DFT results

Ti [P6₃/mmc], Co hopping between interstitial positions
functional: DFT-r2SCAN
remark: this method missed its lab check; a lower path may be missing
E_saddle,max − E_sub: 0.98 eV

Zr [P6₃/mmc], Ni hopping between interstitial positions
functional: PBEsol on r2SCAN geometries
remark: the same calculation in r2SCAN missed its lab check
E_saddle,max − E_sub: 0.44 eV

Ta [Im-3m], Si migration by the interstitial mechanism
functional: PBEsol on r2SCAN geometries
remark: the same calculation in r2SCAN missed its lab check
E_saddle,max − E_sub: 3.49 eV

Nb [Im3̄m], Cu hopping between interstitial positions
functional: RPBE on r2SCAN geometries
remark: the same calculation in r2SCAN missed its lab check
E_saddle,max − E_sub: 2.53 eV